Simulation summary

Task: estimate the r²SCAN+rVV10 result for SSe2Zn3 (Cc).
Answer: share of the equilibrium shape on its main form of face 33 % and sphericity of the equilibrium shape 0.905

Q: What does r²SCAN, against HSE06's band edges give for Rh_Ge in AsBeGeP (Cc)?
A: The defect's donor level, below the conduction-band bottom is 0.87 eV, the defect's acceptor level, above the valence-band top is 0.98 eV and the defect's deepest level, from the nearer band edge is 0.51 eV.

Task: estimate the RPBE result for a (110)-oriented Co3Fe5 surface (Im-3m).
Answer: adsorption energy of O by RPBE -0.505 eV

Q: What does DFT (r2SCAN) give for LaMnGe2 (P21/m)?
A: The magnetic moment is 0.00 μB per atom.

Q: What does Slack's formula on r²SCAN's elastic constants give for Ag8Bi7F32Mo (C2/m)?
A: The lattice thermal conductivity at 300 K by Slack's formula is 0.4 W/(m K).

Task: estimate the hybrid DFT (HSE06) result for ordered Mg0.5Cd0.5Br2 (R-3m).
Answer: volume 32.2 Å³ per atom

Task: estimate the r²SCAN+rVV10 result for rutile GeO2 (P42/mnm).
Answer: depth of the self-trapped hole's level 0.68 eV and hole self-trapping energy 0.01 eV

Task: estimate the DFT (r2SCAN) result for Co6GeMn5 (Immm).
Answer: magnetic moment 1.75 μB per atom

Q: What does DFT (r2SCAN) give for a (021)-oriented Au2Na3Pb surface (Fmm2)?
A: The surface energy is 0.42 J/m².

Q: What does DFT (r2SCAN) give for a (116)-oriented Co2DyGe2 surface (I4/mmm)?
A: The work function is 4.16 eV.

Task: estimate the DFT (r2SCAN) result for V_Nb^{×} in Nb2O6Ta (P4_2/mnm) (Nb-rich conditions).
Answer: formation energy 1.28 eV

Task: estimate the DFT (r2SCAN) result for F48In8RuSc7 (R-3).
Answer: shear modulus 24 GPa and Young's modulus 47 GPa